Simulation summary

an O vacancy in amorphous In2O3, 180-atom sample no. 1; DD-PBE0 (remark: a learned potential made the glass; not checked against measurements; corrected for the glass's own relaxation; a lower path may be missing); long-range migration barrier from the deepest site (charge +2): 0.93 eV
dissociation of adsorbed AlH2F into adsorbed AlH2 and an adsorbed F atom on Al-terminated γ-TiAl(110); harmonic transition-state theory on rev-vdW-DF2 (remark: this method missed its lab check on barriers; a bond is so stretched that an adsorbate may be little more than its pieces); log10 of the forward rate constant in s⁻¹ (200 °C): 6.8; log10 of the forward rate constant in s⁻¹ (300 °C): 7.9; log10 of the forward rate constant in s⁻¹ (400 °C): 8.7